Simulation summary

LDA gives In2GaAlAsP3 [Cm] (remark: doubtful: it includes the strain energy of another functional's geometry) a formation energy referenced to the Cm phases of In2GaAlAs4 and In2GaAlP4 of 0.837 meV atom⁻¹.